{"compound": "rock salt silver monobromide", "space_group": "#225", "method": "DFT-r2SCAN", "Bader partial charge averaged over Ag sites [e]": 0.54, "Bader partial charge averaged over Br sites [e]": -0.54}
{"compound": "intermetallic Am2Bi", "space_group": "#139", "method": "r²SCAN+rVV10", "net spin moment [μ_B/atom]": 4.88}
{"compound": "intermetallic FePt6Sn", "space_group": "#123", "method": "DFT-r2SCAN", "Fermi-level DOS projected onto Fe 3d orbitals (per eV per Fe atom)": 0.11, "Fermi-level DOS projected onto Pt 5d orbitals (per eV per Pt atom)": 0.59, "Fermi-level DOS projected onto Sn 5s orbitals (per eV per Sn atom)": 0.009, "Fermi-level DOS projected onto Sn 5p orbitals (per eV per Sn atom)": 0.063}
{"compound": "TiFe2B4 (titanium iron boride)", "space_group": "#71", "method": "DFT-r2SCAN", "titanium 3d occupation number per atom": 2.9, "EF-referenced center of mass of the occupied Ti 3d partial DOS [eV]": -3.48, "iron 3d occupation number per atom": 6.7, "EF-referenced center of mass of the occupied Fe 3d partial DOS [eV]": -3.32, "boron 2p occupation number per atom": 2.7, "EF-referenced center of mass of the occupied B 2p partial DOS [eV]": -5.43}
{"compound": "intermetallic V2PdPt3", "space_group": "#25", "method": "DFT-r2SCAN", "formation enthalpy [eV per atom]": -0.55}
{"compound": "C6H18Cl2N2O2Zn", "space_group": "#4", "method": "r²SCAN+rVV10", "energy above the convex hull [meV atom⁻¹]": 242, "cohesion energy [eV per atom]": 3.81, "calculated density [g/cm³]": 1.58}
{"compound": "MgMn2P2O8", "space_group": "#15", "method": "r²SCAN+U shifted to the HSE06 gap", "static refractive index n(0)": 1.68, "ε∞": 2.82, "index of refraction at 589 nm": 1.69, "birefringence Δn at long wavelengths": 0.003, "optical birefringence at 589 nm": 0.003, "νd": 63}
{"compound": "Cs2LiMoCl6", "space_group": "R-3m", "method": "r²SCAN+U+rVV10 shifted to the HSE06 gap", "refractive index for 589 nm light polarised normal to the c axis": 1.87, "n (E ∥ c, λ = 589 nm)": 1.88}